First-principles data

Crystal	Space group	System	Functional	Result
Rb$_2$AuCl	R3m	-	r²SCAN	lowest optical phonon at the zone centre (negative if imaginary) 52.48 cm⁻¹
Cs2RbTlCl4	I4/mmm	+2% uniaxial strain along [001]	r²SCAN	lowest optical phonon at the zone centre (negative if imaginary) -48.29 cm⁻¹
Ti4AgAl3	Pmmm	-	PBEsol	lowest optical phonon at the zone centre (negative if imaginary) 114.6 cm⁻¹; electron-phonon coupling constant λ 0.374; electrons' mean free path at 300 K 4.056 nm
AgHg$_2$Cu$_3$	P$\bar{3}$m1	-	PET-OMat-S (machine-learned potential)	lowest optical phonon at the zone centre (negative if imaginary) 49.85 cm⁻¹
HfZrSe2Te2	P-3m1	-1% biaxial strain in the (0001) plane	r2SCAN+D3(BJ)	lowest optical phonon at the zone centre (negative if imaginary) 21.77 cm⁻¹
MgTiPtIr	F$\bar{4}$3m	-	HSE06	lowest optical phonon at the zone centre (negative if imaginary) 112.0 cm⁻¹
monoclinic V$_6$C$_5$	C2/m	-	PET-OMAD-S (machine-learned potential)	lowest optical phonon at the zone centre (negative if imaginary) 257.9 cm⁻¹
Hf2TiSe3S3	P1	-	r2SCAN+D3(BJ)	lowest optical phonon at the zone centre (negative if imaginary) 57.96 cm⁻¹